surface step CCHCHCCCHO* + O* → CCHCHCCCO* + OH* on the (111) face of molybdenum by RPBE//rev-vdW-DF2 => transition-state energy relative to the separately adsorbed reactants 1.18 eV